First-principles data

- cubic Be4Te3O (P-43m, no. 215): RPA@r2SCAN energy of mixing ΔE_mix (reference states: BeTe and BeO, both in space group F-43m) 428.3 meV per atom